DFT results

Formula, Functional, Remark, Result
reaction MoCp(CO)2(NO)* + O* → MoCp(CO)(NO)* + CO2* on Mo(321), harmonic transition-state theory on rev-vdW-DF2, "this method missed its lab check on barriers; only an estimate, as no saddle converged; further bonds break past the saddle", "log10 of the forward rate constant in s⁻¹ (200 °C, per site at unit coverages) -11.6; log10 of the forward rate constant in s⁻¹ (300 °C, per site at unit coverages) -6.9; log10 of the forward rate constant in s⁻¹ (400 °C, per site at unit coverages) -3.6; log10 of the backward rate constant in s⁻¹ (300 °C, per site at unit coverages) 1.6"
dissociation of adsorbed N(CH3)2 into adsorbed CH3NCH2 and H on Ru(0001), harmonic transition-state theory on rev-vdW-DF2, this method missed its lab check on barriers, "log10 of the forward rate constant in s⁻¹ (200 °C) 9.7; log10 of the forward rate constant in s⁻¹ (300 °C) 10.3; log10 of the forward rate constant in s⁻¹ (400 °C) 10.7; log10 of the backward rate constant in s⁻¹ (300 °C, per site at unit coverages) 6.3"